With MACE-MPA-0 (machine-learned potential), we obtain for a FeLaSi2(100) slab (Cmcm, no. 63) (film 4.1 angstroms in thickness) a surface energy of 1.42 J/m2.
With r2SCAN meta-GGA, we obtain for the (110) surface of MgY2Au (P4/mmm) (7.8 Å film) a surface energy of 1.07 J/m2.
Calculations on a neutral native phosphorus interstitial (P_i) in ordered GaP0.875As0.125 (Fmm2, no. 42) (32 atoms per supercell) with TASK yield a theoretical widest gap near the Fermi level of 0.890 eV and a theoretical gap between filled and empty levels of 0.000 eV.
With r2SCAN meta-GGA, we obtain for a tin atom occupying a magnesium lattice site (SnMg) (next to 2 Cu, 2 La and 8 Mg) in CuLaMg4 (P-62m, no. 189) (on 1 of 24 sublattice sites) a lattice constant a of 10.31 Å, a lattice constant c of 4.517 Å, a mean distance from the doped site to its 12 nearest neighbours of 3.114 Å and a change in volume per atom of -0.520 %.
Calculations on a silicon atom occupying a gallium lattice site (SiGa) (4-fold site) in Ga2Rh2Sr (Cmme, no. 67) (on 1 of 12 sublattice sites) with DFT (PBEsol) yield a substitution energy of -0.42 eV.
Calculations on Al2GeMn (Cmcm, no. 63) with PET-OMat-S (machine-learned potential) (remark: without LO-TO splitting) yield a highest zone-center phonon of 351 cm-1.
With HSE06 hybrid DFT, we obtain for Cu3O (P-31m, no. 162) a formation energy of -0.19 eV/atom.
Calculations on CrMnO8VW (Cmm2, no. 35) with SevenNet-l3i5 (machine-learned potential) yield an energy of mixing from MnCr2WO8 and MnV2WO8 in the Cmmm structure of -10.91 meV/atom.
Calculations on a two-dimensional structure of ordered SnS0.5Se1.5 (Cm, no. 8) (2-layer slab) with HSE06+D3 yield a theoretical band gap of 1.53 eV.
Calculations on a Br6CdInTl(11-20) slab (P312, no. 149) (film 7.0 angstroms in thickness) with r2SCAN meta-GGA yield an electron affinity of 4.12 eV.
Calculations on a carbon atom occupying a nitrogen lattice site (CN) (site 2 of 8) in Hf2N8Ti5Zr (R3m, no. 160) (4.17% C doping) with r2SCAN meta-GGA yield a lattice constant a of 3.086 Å, a lattice constant c of 60.41 Å, a mean distance from the doped site to its 6 nearest neighbours of 2.122 Å and a change in volume per atom of 0.258 %.
With DFT (PBEsol), we obtain for a titanium atom occupying a tantalum lattice site (TiTa) in Ni3Ta (Pm-3n, no. 223) (on 1 of 8 sublattice sites) a density of states within about 0.4 eV of the Fermi level of 0.896 states/eV per atom.